DFT results

Within WC, Al$_{8}$GaInAs$_{4}$P$_{6}$ (Pm) (+1.5% biaxial strain in the (001) plane) is found to have a computed lowest direct band-gap energy E$_{dir}$ of 1.345 eV.
Within v2-sregTM, AlIn$_{2}$N$_{3}$ (P$\bar{3}$m1) is found to have a computed lowest direct band-gap energy E$_{dir}$ of 1.384 eV.